When Mn2PdNi6 (C2/m) is calculated with SevenNet-0 (machine-learned potential), the lowest zone-centre optic mode frequency (negative when imaginary) is 75.87 1/cm.
When Mo3Co2Ni (P-6m2) is calculated with PET-OMat-S (machine-learned potential), the lowest zone-centre optic mode frequency (negative when imaginary) is 73.09 1/cm.
We ran DFT (PBEsol) on Ni₂S₃ (R-3, #148) and found that its lowest zone-centre optic mode frequency (negative when imaginary) is 125.8 1/cm.
We ran EAM (force field) on AlCo₃NiTa (R3m, #160) and found that its lowest zone-centre optic mode frequency (negative when imaginary) is 39.65 1/cm.